Computed values

r2SCAN run on Hf₂SnP (space group P6₃/mmc, No. 194) finished: 5d-projected electron count per Hf site in the occupied bands = 3.2, hafnium 5d band centre (filled states only, Fermi level at zero) = -2.99 eV, 5s-projected electron count per Sn site in the occupied bands = 1.4, tin 5s band centre (filled states only, Fermi level at zero) = -7.76 eV, 5p-projected electron count per Sn site in the occupied bands = 2.8, tin 5p band centre (filled states only, Fermi level at zero) = -2.76 eV